r2SCAN, from the optical spectrum gives PbTaS2 [P-6m2] (wavelength: 633, thickness: 10) a free-carrier plasma energy of 4.49 eV. r2SCAN, from the optical spectrum gives YNiIn2 [Cmcm] a free-carrier plasma energy of 3.75 eV. r2SCAN, from the optical spectrum predicts that RuIrBe2 [Fm-3m] has a free-carrier plasma energy of 9.95 eV. r2SCAN+rVV10, from the optical spectrum gives Na2AgBi [P4/mmm] a free-carrier plasma energy of 6.42 eV. r2SCAN, from the optical spectrum predicts that YCu2Si2 [I4/mmm] has a free-carrier plasma energy of 5.07 eV. r2SCAN, from the optical spectrum gives LiGa2Al2 [I4/mmm] a free-carrier plasma energy of 9.52 eV. r2SCAN, from the optical spectrum gives ThSi2-type BaGe2 [I41/amd] a free-carrier plasma energy of 2.76 eV. PBEsol, from the optical spectrum gives As3P [R3m] (wavelength: 633, thickness: 10) a free-carrier plasma energy of 2.70 eV. r2SCAN, from the optical spectrum gives LuOsSi [Pnma] a free-carrier plasma energy of 3.21 eV. r2SCAN, from the optical spectrum gives ThNiSi [P63/mmc] a free-carrier plasma energy of 2.42 eV. r2SCAN, from the optical spectrum predicts that KTl2Bi [Fm-3m] has a free-carrier plasma energy of 2.17 eV. r2SCAN, from the optical spectrum gives VPd2 [Immm] a free-carrier plasma energy of 3.72 eV.